{"formula": "adsorbate-free Si(100) with buckled Si-Si dimers in a p(2×2) arrangement", "case": "surface Si atom (bonded to 3 Si, and to Ti of the adsorbate; 0.1 Å below the adsorbate-free surface's top heavy atom; one of 2 alike) beside intact adsorbed Ti(OMe)4, at a coverage of 0.85/nm²", "xc": "HSE06 ΔSCF on r²SCAN+rVV10 geometries", "remark": "its lab check passed, but had no case like this", "silicon 2p3/2 ionisation energy referred to the adsorbate-free surface's vacuum level after calibration against a single measured line [eV]": 103.70, "Si 2p3/2 binding energy shift relative to the substrate peak [eV]": -0.59}